Computed values

## transformation of H$_{2}$O$_{2}$ plus SiH(OH)$_{2}$(SiH$_{3}$) into H$_{2}$O plus Si(OH)$_{3}$(SiH$_{3}$) under aqueous conditions, un-ionized molecules at 1 M in pure water, without explicit solvation
PBE0-D3(BJ)/SMD//B3LYP-D4 results
remark: checked against only a few measurements
G(products) − G(reactants) at 25 °C: -442.6 kJ/mol

## transformation of NH$_{3}$ plus SiH(OSiH$_{3}$)$_{3}$ into Si(NH$_{2}$)(OSiH$_{3}$)$_{3}$ plus H$_{2}$ under aqueous conditions, un-ionized molecules at 1 M in pure water, without explicit solvation
ωB97M-V/C-PCM//B3LYP-D4 results
remark: checked against only a few measurements
G(products) − G(reactants) at 25 °C: -42.7 kJ/mol

## transformation of Si(OH)$_{2}$(OSiH$_{3}$)(CH$_{2}$NH$_{2}$) plus H$_{2}$O into Si(OH)$_{3}$(CH$_{2}$NH$_{2}$) plus SiH$_{3}$(OH) under aqueous conditions, un-ionized molecules at 1 M in pure water, without explicit solvation
r2SCAN-D4/SMD//B3LYP-D4 results
remark: checked against only a few measurements
G(products) − G(reactants) at 25 °C: -8.8 kJ/mol

## transformation of SiH$_{2}$F(GeH$_{3}$) plus H$_{2}$O$_{2}$ into SiH$_{2}$F(OGeH$_{3}$) plus H$_{2}$O under aqueous conditions, un-ionized molecules at 1 M in pure water, without explicit solvation
ωB97M-V/SMD//B3LYP-D4 results
remark: checked against only a few measurements
G(products) − G(reactants) at 25 °C: -464.9 kJ/mol
change in electronic energy on reaction: -480.2 kJ/mol